## ordered GaSe<sub>0.5</sub>S<sub>0.5</sub> in P3m1, two-dimensional structure, 2-layer
PBE+D3(BJ) results
cleavage energy E<sub>cl</sub>: 0.32 J m-2

## W2MoS3Se3 in Cm, sheet, 1 layer
PBE+D3(BJ) results
cleavage energy E<sub>cl</sub>: 0.55 J m-2